formula & symmetry & case & measured & theory & remark & hole mass (harmonic mean over directions) [m_e] \\
\hline
SrSc$_{2}$ZrO$_{6}$ & R32, rhombohedral & - & - & DFT (LDA) & - & 0.842 \\
Cd$_{3}$Ga$_{2}$SiO$_{8}$ & Cm, monoclinic & - & - & DFT (LDA) & doubtful & 2.006 \\
ordered Sn$_{0.5}$Ge$_{0.25}$Si$_{0.25}$O$_{2}$ & Cmm2, orthorhombic & -1.2% (010) biaxial strain & - & DFT (PBE) & - & 1.627 \\
Hf$_{2}$TiGeO$_{8}$ & P2, monoclinic & - & - & DFT (r2SCAN) & doubtful & 2.985 \\
ordered Sn$_{0.25}$Ge$_{0.25}$Si$_{0.5}$O$_{2}$ & Pm, monoclinic & 7.5 GPa & - & revPBE+D3(BJ) & - & 1.442 \\
15R-SiC & - & -1% (0001) biaxial strain & unstrained SiC (α, P63mc): hole mass = 1 m_e (weighted average) & mBJ & - & 0.707 \\
BaCd$_{2}$P$_{2}$ & P$\bar{3}$m1, trigonal & -0.8% (0001) biaxial strain & - & DFT (PBEsol) & - & 0.132 \\
Mg$_{5}$ZnO$_{6}$ & P$\bar{3}$m1, trigonal & - & - & DFT (LDA) & - & 1.672 \\
SnCdSe$_{2}$ & - & nanosheet & - & DFT (r2SCAN) & - & 0.665 \\
PbGeO$_{2}$ & P4mm, tetragonal & - & - & LAK & - & 1.566 \\
TiSiO4 & P2 & - & - & r2SCAN+rVV10 & doubtful & 2.059 \\
Sc3InN4 & Pm-3m & - & - & mBJ & - & 0.611 \\
Lu3InN4 & I4/mmm & - & - & DFT (PBEsol) & - & 0.287 \\
laffittite (AgHgAsS$_{3}$) & - & - & - & DFT (PBEsol) & - & 0.835 \\
ordered Ge$_{1.5}$Si$_{1.5}$N$_{4}$ & P$\bar{6}$, hexagonal & +1.5% (0001) biaxial strain & - & DFT (PBE) & doubtful & 2.520 \\
ordered W$_{0.5}$Mo$_{0.5}$S$_{2}$ & P$\bar{6}$m2, hexagonal & - & - & DFT (r2SCAN) & - & 0.647 \\